Formula	Space group	Method	Remark	Result
Ca3SnSe4	No. 65	DFT-r2SCAN	-	hole effective mass (harmonic mean over directions) 0.701 m0; arithmetic mean of the Voigt and Reuss shear moduli 32.44 GPa; Hill-averaged Young's modulus 80.58 GPa; Poisson's ratio (Hill) 0.242; aggregate compressional wave velocity VP 4.708 km/s
TlPbI3	No. 140	DFT-r2SCAN	-	hole effective mass (harmonic mean over directions) 0.241 m0
NaRa2O6Cl	Fm-3m	DFT-PBEsol	doubtful	hole effective mass (harmonic mean over directions) 3.039 m0
Ca2AlTaO6	No. 148	DFT-PBEsol	doubtful	hole effective mass (harmonic mean over directions) 3.137 m0
Ac4N2TeSeI2	Cm	r²SCAN+D3(BJ)	-	hole effective mass (harmonic mean over directions) 1.708 m0; energy of mixing ΔE_mix (reference states: Ac2NSeI and Ac2NTeI, both in space group C2/m) 11.35 meV per atom
Hf2H4SeS3	No. 8	r²SCAN+D3(BJ)-ATM	-	hole effective mass (harmonic mean over directions) 0.358 m0
Sr3Mg2Cu2As4	No. 164	LDA+SOC	doubtful: the gap is so narrow that the bands may be inverted	hole effective mass (harmonic mean over directions) 0.108 m0
CaMgTe2	No. 166	GLLB-SC	-	hole effective mass (harmonic mean over directions) 0.408 m0
ordered SrCaMgAs1.5P0.5	No. 8	DFT-HSE06	-	hole effective mass (harmonic mean over directions) 0.351 m0; highest Γ-point phonon frequency of the simulation cell 305.0 cm^-1; energy of mixing ΔE_mix (reference states: SrCaMgP2 and SrCaMgAs2, both in space group Cmc21) 2.640 meV per atom
ordered Ba0.5Sr0.5MgSe0.5S1.5	No. 25	DFT-r2SCAN	-	hole effective mass (harmonic mean over directions) 0.615 m0; highest Γ-point phonon frequency of the simulation cell 349.3 cm^-1; energy of mixing ΔE_mix (reference states: Ba2Mg2SeS3 and Sr2Mg2SeS3, both in space group Pmm2) 11.22 meV per atom
KNa2P	No. 59	DFT-r2SCAN	doubtful	hole effective mass (harmonic mean over directions) 0.471 m0
B3P2N	P3m1	DFT (LDA)	-	hole effective mass (harmonic mean over directions) 0.392 m0
Al4AsP3	P3m1	DFT-PBEsol	-	hole effective mass (harmonic mean over directions) 0.363 m0; arithmetic mean of the Voigt and Reuss shear moduli 42.43 GPa; Hill-averaged Young's modulus 108.8 GPa; stiffness matrix element C11 145.9 GPa; stiffness matrix element C12 58.30 GPa
ordered Rb0.6Na0.4I	No. 71	r²SCAN+D3(BJ)-ATM	-	hole effective mass (harmonic mean over directions) 1.107 m0
Rb3K3Hg3Te2Se	No. 44	r²SCAN+D4	doubtful	hole effective mass (harmonic mean over directions) 0.699 m0
LiAgIn2Te4	I-4	DFT-PBEsol	-	hole effective mass (harmonic mean over directions) 0.247 m0; arithmetic mean of the Voigt and Reuss shear moduli 12.16 GPa; Hill-averaged Young's modulus 32.52 GPa; stiffness matrix element C11 42.94 GPa; stiffness matrix element C12 27.81 GPa
Cs2Ag2HfS4	No. 21	rev-vdW-DF2	-	hole effective mass (harmonic mean over directions) 0.939 m0
kesterite CdAg2SnS4	-	OFR2	-	hole effective mass (harmonic mean over directions) 0.288 m0
CaPb3F8	No. 221	rSCAN	doubtful	hole effective mass (harmonic mean over directions) 2.461 m0
Sr2Pb	Fm-3m	GLLB-SC	-	hole effective mass (harmonic mean over directions) 0.859 m0
In2AlP2Sb	Cm	DFT-HSE06	doubtful	hole effective mass (harmonic mean over directions) 0.405 m0
Na2YBiTe4	P2/m	r²SCAN+D3(BJ)-ATM	-	hole effective mass (harmonic mean over directions) 0.379 m0
KCaP	P-62m	DFT-r2SCAN	doubtful	hole effective mass (harmonic mean over directions) 1.131 m0
CsSnSb	No. 156	PBEsol+D3	-	hole effective mass (harmonic mean over directions) 0.157 m0
AgBS2	P21	DFT-PBEsol	-	hole effective mass (harmonic mean over directions) 1.274 m0; arithmetic mean of the Voigt and Reuss shear moduli 20.48 GPa; Hill-averaged Young's modulus 53.38 GPa; Poisson's ratio (Hill) 0.303; aggregate compressional wave velocity VP 4.123 km/s
Sr6AsP3	Cm	DFT-HSE06	doubtful: it relaxed to a cell whose proportions differ from the given one's by over 8%	hole effective mass (harmonic mean over directions) 0.630 m0; arithmetic mean of the Voigt and Reuss shear moduli 14.90 GPa; Hill-averaged Young's modulus 38.67 GPa; highest Γ-point phonon frequency of the simulation cell 245.8 cm^-1; Poisson's ratio (Hill) 0.298; aggregate compressional wave velocity VP 3.800 km/s
Na2Li2SrP2	No. 166	DFT-PBEsol	doubtful	hole effective mass (harmonic mean over directions) 0.406 m0
PbZrP2O8	P-3m1	DFT-PBEsol	doubtful	hole effective mass (harmonic mean over directions) 4.165 m0
Li2SnS3	Imm2	DFT (LDA)	-	hole effective mass (harmonic mean over directions) 1.314 m0
Te4SbAs3I4	No. 8	r²SCAN+D3(BJ)	-	hole effective mass (harmonic mean over directions) 0.852 m0; highest Γ-point phonon frequency of the simulation cell 208.0 cm^-1; energy of mixing ΔE_mix (reference states: TeAsI and TeSbI, both in space group P21/m) 2.810 meV per atom
Ca2SbI	R-3m	DFT (LDA)	-	hole effective mass (harmonic mean over directions) 0.434 m0
BaSr2Ca2O5	C2/m	DFT-PBEsol	doubtful	hole effective mass (harmonic mean over directions) 1.859 m0